DFT results

one-shot HSE06 on r2SCAN+rVV10 orbitals and geometries gives a free-standing HfO2 slab (parent phase: polar orthorhombic Pca21, orientation: (111), cation layers: 5) (polar axis ∥ c, biaxial strain ε = -1.5%, uncapped) (remark: this method missed its lab check; the k-mesh can miss a band edge) an ionization energy (IE) from the bulk VBM at the face with positive polarization charge of 7.02 eV and a bulk-referenced ionization potential of the negatively polarized surface of 9.47 eV.
one-shot HSE06 on r2SCAN+rVV10 orbitals and geometries gives a free-standing Hf0.5Zr0.5O2 slab (parent phase: polar orthorhombic Pca21, orientation: (001), cation layers: 2) (polar axis along c, alternating Hf and Zr planes, 1 OH⁻ adsorbed on the positive surface and 1 H⁺ on the negative surface per 26 Å² cell) (remark: not checked against measurements; it may have no barrier to the lower form; sensitive to the arrangement of H; only metastable; the k-mesh can miss a band edge) an ionization potential (IP) on the positive-polarization side of 7.55 eV, an ionization energy of the negative polar surface of 7.16 eV, a P+ surface electron affinity of 2.31 eV, an E_vac − E_CBM at the negative polar face of 1.93 eV and a calculated VBM–CBM gap (counting any surface states) of 5.24 eV.
one-shot HSE06 on r2SCAN+rVV10 orbitals and geometries gives a freestanding (100)-oriented monoclinic ZrO2 (P21/c) thin film with a thickness of 6 cation layers (relaxed in-plane lattice parameters, as-cut surface areas, clean surfaces) (remark: not checked against measurements; the k-mesh can miss a band edge) a mean ionization potential (IP) of the top and bottom surfaces of 8.29 eV, a χ (mean of both faces) of 3.16 eV and a calculated VBM–CBM gap (counting any surface states) of 5.13 eV.
one-shot HSE06 on r2SCAN+rVV10 orbitals and geometries gives a free-standing (101) film of 6 cation layers cut from rutile (P42/mnm) TiO2 (2×1 cell, with 7 H2O taken up on each face per 50 Å² cell) (remark: this method missed its lab check; some molecules are loosely bound and turn easily; sensitive to the arrangement of H; the k-mesh can miss a band edge) a bulk-referenced ionization potential on the side with the higher vacuum level of 7.55 eV and an ionization energy (IE) from the bulk VBM to the lower of the two faces' vacuum levels of 7.43 eV.
one-shot HSE06 on r2SCAN+rVV10 orbitals and geometries predicts that a free-standing (01-12) film of 7 cation layers cut from α (corundum, R-3c) Al2O3 (indexed on a 4.8 × 4.8 × 13.0 Å cell, bare) (remark: not checked against measurements; the k-mesh can miss a band edge) has an ionisation energy on the higher-vacuum-level side of 8.55 eV, a lower of the two faces' vacuum levels minus the valence band edge energy of 6.66 eV, a χ (face with higher E_vac) of 3.49 eV, an electron affinity χ at the face with the lower vacuum level of 1.60 eV and a calculated VBM–CBM gap (counting any surface states) of 5.06 eV.